[LDA] MnCo3B2 (space group Fmm2): density of states within about 0.2 eV of the Fermi energy = 0.657 states/eV per atom, spin polarization near the Fermi level = 6.83 %, largest atomic spin magnetic moment = 2.646 μ_B
[r2SCAN] (010) LaPdAuSn2 surface (space group P2_1/m), 9.2 Å thick film: density of states within about 0.2 eV of the Fermi energy = 0.536 states/eV per atom